Simulation summary

gas-phase formation of Zr(SiCl3)Cl3 and HCl from ZrCl4 and SiHCl3 by silylation; transition-state theory with Eckart tunneling on ωB97M-V//ωB97X-D3(BJ) (remark: not checked against measurements); log₁₀[k∞(100 °C)/(cm³ molec⁻¹ s⁻¹)]: -42.1; log₁₀[k∞(200 °C)/(cm³ molec⁻¹ s⁻¹)]: -36.2; log₁₀[k∞(300 °C)/(cm³ molec⁻¹ s⁻¹)]: -32.4; log₁₀[k∞(400 °C)/(cm³ molec⁻¹ s⁻¹)]: -29.7
reaction of HfF4 with HI to form HfF3I and HF in the gas phase; transition-state theory with Eckart tunneling on PW6B95-D3(BJ)//ωB97X-D3(BJ) (remark: the same calculation in ωB97M-V missed its lab check on rates); log₁₀[k∞(100 °C)/(cm³ molec⁻¹ s⁻¹)]: -17.3; log₁₀[k∞(200 °C)/(cm³ molec⁻¹ s⁻¹)]: -16.3; log₁₀[k∞(300 °C)/(cm³ molec⁻¹ s⁻¹)]: -15.7; log₁₀[k∞(400 °C)/(cm³ molec⁻¹ s⁻¹)]: -15.2
the gas-phase oxidative addition RhCp(CO) + CH4 → RhH(CH3)Cp(CO); transition-state theory with Eckart tunneling on PW6B95-D3(BJ)//ωB97X-D3(BJ) (remark: the same calculation in ωB97M-V missed its lab check on rates; overstated, as the saddle lies below the reactants; may be far slower at low pressure); log₁₀[k∞(100 °C)/(cm³ molec⁻¹ s⁻¹)]: -11.2; log₁₀[k∞(200 °C)/(cm³ molec⁻¹ s⁻¹)]: -11.6; log₁₀[k∞(300 °C)/(cm³ molec⁻¹ s⁻¹)]: -11.8; log₁₀[k∞(400 °C)/(cm³ molec⁻¹ s⁻¹)]: -11.9
gas-phase abstraction Ru(C2H5)Cp(CO)2 + H → Ru(CH3CH)Cp(CO)2 + H2; transition-state theory with Eckart tunneling on PW6B95-D3(BJ)//ωB97X-D3(BJ) (remark: not checked against measurements); log₁₀[k∞(100 °C)/(cm³ molec⁻¹ s⁻¹)]: -11.9; log₁₀[k∞(200 °C)/(cm³ molec⁻¹ s⁻¹)]: -11.7; log₁₀[k∞(300 °C)/(cm³ molec⁻¹ s⁻¹)]: -11.5; log₁₀[k∞(400 °C)/(cm³ molec⁻¹ s⁻¹)]: -11.4
the gas-phase reaction MoOF4 + cyclo[OSiH2OSiH2OSiH2] → MoO(OSiH2OSiH2OSiH2F)F3, second reactant: a molecular model of a siloxane ring of three Si; surface modeled: silica; transition-state theory with Eckart tunneling on PBE0-D3(BJ)//ωB97X-D3(BJ) (ωB97X-V for some structures) (remark: not checked against measurements); log₁₀[k∞(100 °C)/(cm³ molec⁻¹ s⁻¹)]: -18.7; log₁₀[k∞(200 °C)/(cm³ molec⁻¹ s⁻¹)]: -17.8; log₁₀[k∞(300 °C)/(cm³ molec⁻¹ s⁻¹)]: -17.2; log₁₀[k∞(400 °C)/(cm³ molec⁻¹ s⁻¹)]: -16.7
gas-phase oxidative addition Rh(C2H4)(acac) + Si2H6 → Rh(C2H4)(SiH3)2(acac), acac: acetylacetonate; transition-state theory with Eckart tunneling on PBE0-D3(BJ)//ωB97X-D3(BJ) (remark: the same calculation in ωB97M-V missed its lab check on rates; in ωB97M-V at 300 °C it's limited by collisions, so only an upper bound; overstated, as the saddle lies below the reactants; may be far slower at low pressure); log₁₀[k∞(100 °C)/(cm³ molec⁻¹ s⁻¹)]: -9.5; log₁₀[k∞(200 °C)/(cm³ molec⁻¹ s⁻¹)]: -9.4; log₁₀[k∞(300 °C)/(cm³ molec⁻¹ s⁻¹)]: -9.4; log₁₀[k∞(400 °C)/(cm³ molec⁻¹ s⁻¹)]: -9.4
gas-phase reaction HN(CH3)2 + cyclo[CH2SiH2CH2SiH2] → CH3N(CH3)SiH2CH2SiH2CH3, second reactant: a molecular model of a carbosilane ring of two Si; surface modeled: a low-k organosilicate; transition-state theory with Eckart tunneling on ωB97M-V//ωB97X-D3(BJ) (remark: not checked against measurements); log₁₀[k∞(100 °C)/(cm³ molec⁻¹ s⁻¹)]: -28.6; log₁₀[k∞(200 °C)/(cm³ molec⁻¹ s⁻¹)]: -25.6; log₁₀[k∞(300 °C)/(cm³ molec⁻¹ s⁻¹)]: -23.7; log₁₀[k∞(400 °C)/(cm³ molec⁻¹ s⁻¹)]: -22.3
gas-phase formation of Ru(SiH3)Cl(CO)3 and SiH3Cl from RuCl2(CO)3 and Si2H6 by silylation; transition-state theory with Eckart tunneling on PBE0-D3(BJ)//ωB97X-D3(BJ) (remark: not checked against measurements; overstated, as the saddle lies below the reactants); log₁₀[k∞(100 °C)/(cm³ molec⁻¹ s⁻¹)]: -13.4; log₁₀[k∞(200 °C)/(cm³ molec⁻¹ s⁻¹)]: -13.9; log₁₀[k∞(300 °C)/(cm³ molec⁻¹ s⁻¹)]: -14.1; log₁₀[k∞(400 °C)/(cm³ molec⁻¹ s⁻¹)]: -14.3
gas-phase formation of CH3SiH(CH3)SiH3 and SiH3CH3 from SiH(CH3)3 and Si2H6 by silylation; transition-state theory with Eckart tunneling on CCSD(T)//ωB97X-D3(BJ) (remark: not checked against measurements); log₁₀[k∞(100 °C)/(cm³ molec⁻¹ s⁻¹)]: -65.7; log₁₀[k∞(200 °C)/(cm³ molec⁻¹ s⁻¹)]: -54.9; log₁₀[k∞(300 °C)/(cm³ molec⁻¹ s⁻¹)]: -47.9; log₁₀[k∞(400 °C)/(cm³ molec⁻¹ s⁻¹)]: -43.0
exchange reaction TiI4(g) + SiH2Cl2(g) → TiHI3(g) + SiHCl2I(g); transition-state theory with Eckart tunneling on ωB97M-V//ωB97X-D3(BJ) (remark: not checked against measurements); log₁₀[k∞(100 °C)/(cm³ molec⁻¹ s⁻¹)]: -30.9; log₁₀[k∞(200 °C)/(cm³ molec⁻¹ s⁻¹)]: -27.5; log₁₀[k∞(300 °C)/(cm³ molec⁻¹ s⁻¹)]: -25.2; log₁₀[k∞(400 °C)/(cm³ molec⁻¹ s⁻¹)]: -23.6
gas-phase protolysis Pt(acac)2 + HCOOH → Pt(HCOO)(acac) + Hacac, Hacac: acetylacetone (enol), acac: acetylacetonate; transition-state theory with Eckart tunneling on PBE0-D3(BJ)//ωB97X-D3(BJ) (remark: the same calculation in ωB97M-V missed its lab check on rates; part of the path wasn't followed, so the barrier may be higher); log₁₀[k∞(100 °C)/(cm³ molec⁻¹ s⁻¹)]: -21.1; log₁₀[k∞(200 °C)/(cm³ molec⁻¹ s⁻¹)]: -19.7; log₁₀[k∞(300 °C)/(cm³ molec⁻¹ s⁻¹)]: -18.7; log₁₀[k∞(400 °C)/(cm³ molec⁻¹ s⁻¹)]: -18.0
formation of PtHCl3(CO) from PtCl2(CO) and HCl by gas-phase oxidative addition; transition-state theory with Eckart tunneling on CCSD(T)//ωB97X-D3(BJ) (remark: the same calculation in ωB97M-V missed its lab check on rates; may be far slower at low pressure; its basis overbinds saddles with such heavy atoms, so the barrier is probably too low); log₁₀[k∞(100 °C)/(cm³ molec⁻¹ s⁻¹)]: -14.5; log₁₀[k∞(200 °C)/(cm³ molec⁻¹ s⁻¹)]: -14.2; log₁₀[k∞(300 °C)/(cm³ molec⁻¹ s⁻¹)]: -14.0; log₁₀[k∞(400 °C)/(cm³ molec⁻¹ s⁻¹)]: -13.8
formation of Pt(SiH3)2(CH3)2(CO) from Pt(CH3)2(CO) and Si2H6 by gas-phase oxidative addition; transition-state theory with Eckart tunneling on CCSD(T)//ωB97X-D3(BJ) (remark: the same calculation in ωB97M-V missed its lab check on rates; overstated, as the saddle lies below the reactants; may be far slower at low pressure; its basis overbinds saddles with such heavy atoms, so the barrier is probably too low); log₁₀[k∞(100 °C)/(cm³ molec⁻¹ s⁻¹)]: -9.6; log₁₀[k∞(200 °C)/(cm³ molec⁻¹ s⁻¹)]: -10.1; log₁₀[k∞(300 °C)/(cm³ molec⁻¹ s⁻¹)]: -10.9; log₁₀[k∞(400 °C)/(cm³ molec⁻¹ s⁻¹)]: -11.4
the gas-phase protolysis NbCl5 + HI → NbCl4I + HCl; transition-state theory with Eckart tunneling on PW6B95-D3(BJ)//ωB97X-D3(BJ) (remark: the same calculation in ωB97M-V missed its lab check on rates); log₁₀[k∞(100 °C)/(cm³ molec⁻¹ s⁻¹)]: -16.6; log₁₀[k∞(200 °C)/(cm³ molec⁻¹ s⁻¹)]: -15.9; log₁₀[k∞(300 °C)/(cm³ molec⁻¹ s⁻¹)]: -15.3; log₁₀[k∞(400 °C)/(cm³ molec⁻¹ s⁻¹)]: -14.9
reaction of Ir(CH2CHCH2)(CO)3 with CH3OH to form Ir(CH3O)(CO)3 and CH3CHCH2 in the gas phase; transition-state theory with Eckart tunneling on r2SCAN-D4//ωB97X-D3(BJ) (remark: the same calculation in ωB97M-V missed its lab check on rates); log₁₀[k∞(100 °C)/(cm³ molec⁻¹ s⁻¹)]: -21.3; log₁₀[k∞(200 °C)/(cm³ molec⁻¹ s⁻¹)]: -19.9; log₁₀[k∞(300 °C)/(cm³ molec⁻¹ s⁻¹)]: -19.0; log₁₀[k∞(400 °C)/(cm³ molec⁻¹ s⁻¹)]: -18.3
gas-phase reaction Ti(N(CH3)2)4 + Si(OH)(NH2)3 → Ti(OSi(NH2)3)(N(CH3)2)3 + HN(CH3)2, second reactant: a molecular model of a silanol on nitride; surface modeled: silicon nitride; transition-state theory with Eckart tunneling on ωB97M-V//ωB97X-D3(BJ) (remark: not checked against measurements; overstated, as the saddle lies below the reactants); log₁₀[k∞(100 °C)/(cm³ molec⁻¹ s⁻¹)]: -14.7; log₁₀[k∞(200 °C)/(cm³ molec⁻¹ s⁻¹)]: -15.2; log₁₀[k∞(300 °C)/(cm³ molec⁻¹ s⁻¹)]: -15.5; log₁₀[k∞(400 °C)/(cm³ molec⁻¹ s⁻¹)]: -15.7
exchange reaction Ga(CH3)3(g) + SiH2Cl2(g) → Ga(CH3)2Cl(g) + SiH2ClCH3(g); transition-state theory with Eckart tunneling on PBE0-D3(BJ)//ωB97X-D3(BJ) (remark: not checked against measurements); log₁₀[k∞(100 °C)/(cm³ molec⁻¹ s⁻¹)]: -27.4; log₁₀[k∞(200 °C)/(cm³ molec⁻¹ s⁻¹)]: -24.8; log₁₀[k∞(300 °C)/(cm³ molec⁻¹ s⁻¹)]: -23.0; log₁₀[k∞(400 °C)/(cm³ molec⁻¹ s⁻¹)]: -21.8
formation of Cu(SiH2Cl)Cl2 from CuCl and SiH2Cl2 by gas-phase oxidative addition; transition-state theory with Eckart tunneling on PW6B95-D3(BJ)//ωB97X-D3(BJ) (remark: the same calculation in ωB97M-V missed its lab check on rates; needs a change of spin, so may be far slower; may be far slower at low pressure; a path in another spin may be far faster); log10 of the triplet-channel high-pressure limiting rate coefficient in cm³ molecule⁻¹ s⁻¹ at 100 °C: -45.3; log10 of the triplet-channel high-pressure limiting rate coefficient in cm³ molecule⁻¹ s⁻¹ at 200 °C: -38.4; log10 of the triplet-channel high-pressure limiting rate coefficient in cm³ molecule⁻¹ s⁻¹ at 300 °C: -33.9; log10 of the triplet-channel high-pressure limiting rate coefficient in cm³ molecule⁻¹ s⁻¹ at 400 °C: -30.7
NbCl5 + (CH3)2NNH2 → Nb(CH3N(CH3)NH)Cl4 + HCl (protonolysis, gas phase); transition-state theory with Eckart tunneling on PW6B95-D3(BJ)//ωB97X-D3(BJ) (remark: the same calculation in ωB97M-V missed its lab check on rates; overstated, as the saddle lies below the reactants); log₁₀[k∞(100 °C)/(cm³ molec⁻¹ s⁻¹)]: -13.6; log₁₀[k∞(200 °C)/(cm³ molec⁻¹ s⁻¹)]: -14.0; log₁₀[k∞(300 °C)/(cm³ molec⁻¹ s⁻¹)]: -14.1; log₁₀[k∞(400 °C)/(cm³ molec⁻¹ s⁻¹)]: -14.2
gas-phase silylation TiCpCl3 + SiH4 → Ti(SiH3)CpCl2 + HCl; transition-state theory with Eckart tunneling on PBE0-D3(BJ)//ωB97X-D3(BJ) (remark: not checked against measurements); log₁₀[k∞(100 °C)/(cm³ molec⁻¹ s⁻¹)]: -38.2; log₁₀[k∞(200 °C)/(cm³ molec⁻¹ s⁻¹)]: -33.0; log₁₀[k∞(300 °C)/(cm³ molec⁻¹ s⁻¹)]: -29.6; log₁₀[k∞(400 °C)/(cm³ molec⁻¹ s⁻¹)]: -27.2
gas-phase reaction HfCp2Cl2 + SiH3OSiOSiH3 → Hf(SiCl(OSiH3)2)Cp2Cl, second reactant: a molecular model of a twofold Si, which is a silylene; surface modeled: silica; transition-state theory with Eckart tunneling on r2SCAN-D4//ωB97X-D3(BJ) (remark: not checked against measurements; overstated, as the saddle lies below the reactants); log₁₀[k∞(100 °C)/(cm³ molec⁻¹ s⁻¹)]: -13.1; log₁₀[k∞(200 °C)/(cm³ molec⁻¹ s⁻¹)]: -13.8; log₁₀[k∞(300 °C)/(cm³ molec⁻¹ s⁻¹)]: -14.2; log₁₀[k∞(400 °C)/(cm³ molec⁻¹ s⁻¹)]: -14.5
gas-phase formation of Ti(SiCl3)I3 and SiCl3I from TiI4 and Si2Cl6 by silylation; transition-state theory with Eckart tunneling on PBE0-D3(BJ)//ωB97X-D3(BJ) (remark: not checked against measurements); log₁₀[k∞(100 °C)/(cm³ molec⁻¹ s⁻¹)]: -44.7; log₁₀[k∞(200 °C)/(cm³ molec⁻¹ s⁻¹)]: -38.6; log₁₀[k∞(300 °C)/(cm³ molec⁻¹ s⁻¹)]: -34.5; log₁₀[k∞(400 °C)/(cm³ molec⁻¹ s⁻¹)]: -31.7
gas-phase abstraction Ir(MeCp)(chd) + H → Ir(cyclo[C(CH2)CHCHCHCH])(chd) + H2, chd: 1,3-cyclohexadiene; transition-state theory with Eckart tunneling on r2SCAN-D4//ωB97X-D3(BJ) (remark: not checked against measurements); log₁₀[k∞(100 °C)/(cm³ molec⁻¹ s⁻¹)]: -11.1; log₁₀[k∞(200 °C)/(cm³ molec⁻¹ s⁻¹)]: -11.1; log₁₀[k∞(300 °C)/(cm³ molec⁻¹ s⁻¹)]: -11.0; log₁₀[k∞(400 °C)/(cm³ molec⁻¹ s⁻¹)]: -10.9
gas-phase oxidative addition Ir(acac)(cod) + HI → IrH(acac)(cod)I, acac: acetylacetonate, cod: 1,5-cyclooctadiene; transition-state theory with Eckart tunneling on r2SCAN-D4//ωB97X-D3(BJ) (remark: the same calculation in ωB97M-V missed its lab check on rates; overstated, as the saddle lies below the reactants; may be far slower at low pressure); log₁₀[k∞(100 °C)/(cm³ molec⁻¹ s⁻¹)]: -9.9; log₁₀[k∞(200 °C)/(cm³ molec⁻¹ s⁻¹)]: -10.7; log₁₀[k∞(300 °C)/(cm³ molec⁻¹ s⁻¹)]: -11.3; log₁₀[k∞(400 °C)/(cm³ molec⁻¹ s⁻¹)]: -11.7